- NbRuPtIr (P4mm): PET-MAD-S 1.6 (machine-learned potential) bulk elastic modulus 239 GPa